Simulation summary

Q: What does HSEsol+SOC give for a sheet of Sc2Sb2Se3Te3 (Cm) (2 layers) (remark: doubtful)?
A: The electron affinity (EA) is 4.21 eV.

Task: estimate the DFT (PBEsol) result for a (100) surface slab of RbIn$_{4}$I$_{5}$ (about 11 Å thick ({310} on the underlying cubic axes), with Li for the outermost In).
Answer: electron affinity (EA) 2.75 eV

Task: estimate the DFT (PBEsol) result for the (010) facet of Cd$_{4}$HgS$_{3}$Te$_{2}$ (Cm) (8.6 Å film).
Answer: electron affinity (EA) 4.18 eV

Q: What does revTPSS give for the (010) facet of YNbIr$_{2}$Sb$_{2}$ (Pmn2$_{1}$) (9.0 Å film)?
A: The electron affinity (EA) is 3.32 eV.

Task: estimate the DFT (LDA) result for a freestanding sheet of TiSnS$_{3}$Se (Pm) (1 layer) (remark: doubtful).
Answer: electron affinity (EA) 5.76 eV

Q: What does DFT (r2SCAN) give for the (010) facet of Ga$_{2}$Al$_{2}$NP$_{3}$ (Cm) (9.1 Å film) (remark: doubtful: the cell isn't fully relaxed)?
A: The electron affinity (EA) is 4.20 eV.

Q: What does hybrid DFT (HSE06) give for the (11-20) facet of CuGeAsS (R3m) (9.6 Å film)?
A: The electron affinity (EA) is 4.61 eV.

Q: What does HISS give for the (010) facet of Mg$_{2}$Cd$_{3}$S$_{2}$Se$_{3}$ (Cm) (8.4 Å film)?
A: The electron affinity (EA) is 3.62 eV.

Q: What does r²SCAN+D3(BJ)-ATM give for the (010) facet of In$_{3}$Ga$_{2}$P$_{2}$As$_{3}$ (Cm) (6.2 Å film)?
A: The electron affinity (EA) is 4.58 eV.

Q: What does DFT (r2SCAN) give for the (100) facet of Cu$_{2}$InAlTe$_{4}$ (I-42m) (12.2 Å film)?
A: The electron affinity (EA) is 3.94 eV.

Q: What does DFT (r2SCAN) give for the (11-20) surface of YCuSe2 (P3m1) (4.0 Å film)?
A: The electron affinity (EA) is 3.05 eV.

Q: What does HISS give for the (11-20) facet of NaNiO$_{6}$I (P312) (7.4 Å film)?
A: The electron affinity (EA) is 6.04 eV.

Q: What does BEEF-vdW give for a freestanding sheet of ordered Hf$_{0.6}$Ti$_{0.4}$S$_{2}$ (C2/m) (2 layers)?
A: The electron affinity (EA) is 5.91 eV.

Q: What does DFT (PBEsol) give for the (101) facet of Ga$_{2}$Te$_{5}$ (I4/m) (10.3 Å film)?
A: The electron affinity (EA) is 4.21 eV.

Q: What does r²SCAN+D4 give for the (0001) facet of trigonal Na$_{3}$InCl$_{6}$ (18.5 Å film)?
A: The electron affinity (EA) is 4.46 eV.

Q: What does vdW-DF2 give for the (010) surface of CuCd2InSe4 (Cm) (10.5 Å film)?
A: The electron affinity (EA) is 4.88 eV.

Task: estimate the N12 result for the (10-10) facet of Cs$_{2}$PbCl$_{6}$ (P-3m1) (6.3 Å film).
Answer: electron affinity (EA) 4.47 eV

Task: estimate the DFT (PBEsol) result for the (010) facet of AuAgBiSe$_{3}$ (P2$_{1}$/m) (8.2 Å film).
Answer: electron affinity (EA) 4.32 eV

Q: What does rSCAN give for the (110) facet of antifluorite Mg$_{2}$Ge (Fm-3m) (6.7 Å film)?
A: The electron affinity (EA) is 4.17 eV.

Q: What does DFT (PBEsol) give for the (010) facet of SnBiSe$_{3}$ (P2$_{1}$/m) (8.1 Å film)?
A: The electron affinity (EA) is 4.28 eV.

Task: estimate the HSE06@PBE result for the (11-20) facet of KO$_{3}$Br (R3m) (8.9 Å film).
Answer: electron affinity (EA) 1.94 eV

Task: estimate the hybrid DFT (HSE06) result for the (001) surface of Mg2C3 (Pnnm) (9.3 Å film).
Answer: electron affinity (EA) 2.28 eV

Task: estimate the DFT (r2SCAN) result for a (010) surface slab of BaMgF$_{4}$ (about 7 Å thick).
Answer: electron affinity (EA) 1.06 eV

Task: estimate the DFT (r2SCAN) result for the (010) facet of Rb$_{2}$ZrCl$_{4}$Br$_{2}$ (C2/m) (3.6 Å film).
Answer: electron affinity (EA) 3.37 eV

Task: estimate the TM result for the (11-20) surface of KNaPH (P3m1) (14.9 Å film).
Answer: electron affinity (EA) 1.92 eV

Task: estimate the DFT (r2SCAN) result for the (101) surface of Rb2TeBr6 (I4/m) (18.6 Å film).
Answer: electron affinity (EA) 3.91 eV

Task: estimate the hybrid DFT (HSE06) result for the (110) facet of CrGeO$_{4}$ (I4$_{1}$md) (8.8 Å film) (remark: doubtful).
Answer: electron affinity (EA) 7.96 eV

Task: estimate the DFT (LDA) result for the (110) surface of CsLiSeO4 (F-43m) (14.4 Å film).
Answer: electron affinity (EA) 3.11 eV

Task: estimate the PBEsol+D3(BJ) result for the (11-20) facet of GaBAs$_{2}$ (P3m1) (3.7 Å film).
Answer: electron affinity (EA) 4.05 eV

Task: estimate the r²SCAN+D4 result for the (11-20) facet of CdZn$_{2}$S$_{3}$ (R3m) (3.9 Å film).
Answer: electron affinity (EA) 3.32 eV

Task: estimate the DFT (PBEsol) result for the (010) facet of BeCuGaSe$_{3}$ (Cm) (3.8 Å film).
Answer: electron affinity (EA) 3.83 eV

Task: estimate the hybrid DFT (HSE06) result for the (100) facet of BeHgZnS$_{3}$ (Imm2) (7.4 Å film).
Answer: electron affinity (EA) 3.75 eV